BaAsSi (space group P-6m2)
functional: vdW-DF3-opt2
calculated E_g: 0.00 eV

orthorhombic tridymite (SiO2) (space group C2221), -1% biaxial strain in the (100) plane
functional: DFT-HSE06
distance from Si to its farthest first-shell neighbor: 1.611 Å
(100) out-of-plane strain: -0.535 %

GaBr2I (space group C2/m), at 2 GPa
functional: HSE06+BSE
E_b^exc of the direct-exciton ground state: 0.964 eV
energy of the lowest optically active exciton: 2.951 eV
n_BSE(589 nm): 2.247

Bi3SbS4O4 (space group Amm2)
functional: DFT-HSE06
harmonic average of the effective mass of holes over crystal directions: 0.774 mₑ